formula, system, functional, remark, top optical phonon [cm⁻¹]
orthorhombic NiGe, "biaxial ε∥ = +0.8%, (010) plane", DFT-HSE06, without LO-TO splitting, 273